Simulation summary

Calculations on tetragonal zircon BiVO4 in I41/amd (-0.8% uniaxial strain along [100]) with PBE0 yield a computed E_gap of 4.55 eV.
Calculations on cubic VPd7 in Fm-3m with HISS yield a computed E_gap of 0.00 eV.
Calculations on orthorhombic HfAl5 in Cmmm (-1% uniaxial strain along [001]) with hybrid DFT (HSE06) yield a computed E_gap of 0.00 eV.
With SCAN, we obtain for TaTiW in Imma a computed E_gap of 0.00 eV.
With hybrid DFT (HSE06), we obtain for Au4AgSn3 in Pmm2 a computed E_gap of 0.00 eV.
With hybrid DFT (HSE06), we obtain for SiSn in Pmma a computed E_gap of 0.20 eV.
Calculations on trigonal SnGe3C2 in P3m1 (+1.6% biaxial strain in the (0001) plane, other dimensions held) with PBEsol+D3 yield a computed E_gap of 0.00 eV.
With hybrid DFT (HSE06), we obtain for rhombohedral SrBi2SnO6 in R3 a computed E_gap of 4.00 eV.
With r2SCAN+rVV10, we obtain for monoclinic Ca2Mg3Pd2 in C2/m (+2% biaxial strain in the (001) plane) a computed E_gap of 0.00 eV.
Calculations on tetragonal TiSi2C3 in I-4m2 with r2SCAN0 yield a computed E_gap of 2.55 eV.
Calculations on tetragonal TiRh2Ni in P4/mmm with hybrid DFT (HSE06) yield a computed E_gap of 0.00 eV.
Calculations on tetragonal Ti3TaIn2 in P4/mmm (at 5 GPa) with hybrid DFT (HSE06) yield a computed E_gap of 0.00 eV.